First-principles data

second transition state in the aqueous cleavage of the Si-N bond of Si(NH2)2-NH in the ring Si(NH2)2NH(SiH2NH) (a cluster model of silicon nitride) by HF, 3 further explicit waters, etchant at 1 mol/L, associative path; at this point: H transfer
functional: B3LYP-D4/C-PCM
d(Si–N) for the bond to the leaving group: 1.967 angstrom
imaginary frequency magnitude: 1040 cm^-1

third intermediate in the aqueous cleavage of the Si-N bond of Si(NH2)2F-NHSiH3 (a cluster model of silicon nitride) by F⁻, 2 further explicit waters, etchant at 1 mol/L, associative path; at this point: adduct
functional: B3LYP-D4/C-PCM
d(Si–N) for the bond to the leaving group: 1.805 angstrom
d(Si–O) of the new bond: 1.768 angstrom
angle between the newly formed bond and the leaving-group bond: 91 °

third transition state in the aqueous cleavage of the Si-N bond of Si(NH2)3-NHBH2 (a cluster model of SiBN) by water, 3 further explicit waters, in pure water, associative path; at this point: Si-N breaks and H transfer
functional: B3LYP-D4/C-PCM
d(Si–N) for the bond to the leaving group: 2.672 angstrom
imaginary frequency magnitude: 201 cm^-1

fourth transition state in the aqueous cleavage of the Si-N bond of Si(NH2)3-NH2 (a cluster model of silicon nitride) by H3PO4, 3 further explicit waters, etchant at 1 mol/L, associative path; at this point: Si-N breaks
functional: B3LYP-D4/C-PCM
d(Si–N) for the bond to the leaving group: 2.925 angstrom
imaginary frequency magnitude: 122 cm^-1

silicon nitride cluster model Si(NH<sub>2</sub>)<sub>3</sub>-NHSi(NH<sub>2</sub>)<sub>3</sub> in the second intermediate state of its H<sub>3</sub>PO<sub>4</sub>-facilitated Si–N hydrolysis in water, 3 further explicit waters, etchant at 1 mol/L, associative path; at this point: adduct
functional: B3LYP-D4/C-PCM
d(Si–N) for the bond to the leaving group: 1.775 angstrom
d(Si–O) of the new bond: 1.762 angstrom
angle between the newly formed bond and the leaving-group bond: 97 °

third intermediate in the aqueous cleavage of the Si-N bond of Si(OH)-NH at a corner of the cage Si4(NH)6, whose other corners bear H (a cluster model of silicon nitride) by water (helped by H3PO4), 3 further explicit waters, etchant at 1 mol/L, associative path; at this point: adduct
functional: B3LYP-D4/C-PCM
d(Si–N) for the bond to the leaving group: 2.000 angstrom

the second intermediate in the aqueous cleavage of the Si-N bond of Si(OSi(OH)3)(OH)2-NHSiH3 (a cluster model of nitride with silica on it) by acid hydrolysis with H3O⁺, 3 further explicit waters, etchant at 1 mol/L, associative path; at this point: adduct
functional: B3LYP-D4/C-PCM
d(Si–N) for the bond to the leaving group: 2.008 angstrom

the first transition state in the aqueous cleavage of the Si-N bond of Si(NH2)3-NH2 (a cluster model of silicon nitride) by F⁻ with NH4⁺, 3 further explicit waters, etchant at 1 mol/L, its parts already together, associative path; at this point: Si-F forms
functional: B3LYP-D4/C-PCM
d(Si–N) for the bond to the leaving group: 1.727 angstrom
imaginary frequency magnitude: 153 cm^-1
Si···F distance for the bond being formed: 2.259 angstrom
angle θ between the incipient bond and the bond to the leaving group (LG): 80 °

second transition state in the aqueous cleavage of the Si-N bond of Si(OH)3-NHSi(CH3)3 (a cluster model of SiCN) by acid hydrolysis with H3O⁺, 3 further explicit waters, etchant at 1 mol/L, associative path; at this point: Si-N breaks and 2 H transfers
functional: B3LYP-D4/C-PCM
d(Si–N) for the bond to the leaving group: 2.392 angstrom
imaginary frequency magnitude: 149 cm^-1

the second transition state in the aqueous cleavage of the Si-N bond of Si(NH2)3-N(SiH3)2 (a cluster model of silicon nitride) by NH2O⁻, 3 further explicit waters, etchant at 1 mol/L, associative path; at this point: Si-N breaks
functional: B3LYP-D4/C-PCM
d(Si–N) for the bond to the leaving group: 2.687 angstrom
imaginary frequency magnitude: 74 cm^-1

the fourth transition state in the aqueous cleavage of the Si-N bond of Si(NHSiH3)2(OH)-NHSiH3 (a cluster model of silicon nitride) by HF with H3PO4, 3 further explicit waters, etchant at 1 mol/L, its parts already together, associative path; at this point: Si-O breaks
functional: B3LYP-D4/C-PCM
d(Si–N) for the bond to the leaving group: 1.730 angstrom
imaginary frequency magnitude: 74 cm^-1

gas-phase reaction Si(CH3)2(N(CH3)2)2 + Si(O)(OSiH3)2 → Si(CH3)2(N(CH3)2)(OSi(OSiH3)2(N(CH3)2)), second reactant: a molecular model of a silanone, which is an Si=O; surface modeled: silica
functional: ωB97X-D3(BJ)
Si–N distance in the product (broken bond): 3.99 angstrom
BO_Mayer(Si–N) of the broken bond in the product: 0.00

second TS on the Si-N cleavage pathway for the reaction between H<sub>2</sub>F<sub>3</sub>⁻ and the silicon nitride model cluster Si(NH<sub>2</sub>)<sub>3</sub>-NHSiH<sub>3</sub> (solvent: water), 3 further explicit waters, etchant at 1 mol/L, associative path; at this point: 2 H transfers
functional: B3LYP-D4/C-PCM
d(Si–N) for the bond to the leaving group: 1.811 angstrom
imaginary frequency magnitude: 844 cm^-1

fifth transition state in the aqueous cleavage of the Si-N bond of Si(NH2)3-NHSiH3 (a cluster model of silicon nitride) by acid hydrolysis with H3O⁺, 3 further explicit waters, etchant at 1 mol/L, associative path; at this point: H transfer
functional: B3LYP-D4/C-PCM
d(Si–N) for the bond to the leaving group: 1.900 angstrom
imaginary frequency magnitude: 606 cm^-1

second intermediate in the aqueous cleavage of the Si-N bond of Si(NH2)2(OH)-NHSiH3 (a cluster model of silicon nitride) by HF with HCl, 3 further explicit waters, etchant at 1 mol/L, its parts already together, associative path; at this point: adduct
functional: B3LYP-D4/C-PCM
d(Si–N) for the bond to the leaving group: 1.768 angstrom
d(Si–F) of the new bond: 1.706 angstrom
angle between the newly formed bond and the leaving-group bond: 92 °

first transition structure in the reaction where HF cleaves the Si–N bond of Si(NHSiH<sub>3</sub>)F<sub>2</sub>–NHSiH<sub>3</sub> (a molecular model of silicon nitride) in water, 3 further explicit waters, etchant at 1 mol/L, associative path; at this point: Si-F forms and 2 H transfers
functional: B3LYP-D4/C-PCM
d(Si–N) for the bond to the leaving group: 1.694 angstrom
imaginary frequency magnitude: 149 cm^-1
Si···F distance for the bond being formed: 2.414 angstrom
angle θ between the incipient bond and the bond to the leaving group (LG): 81 °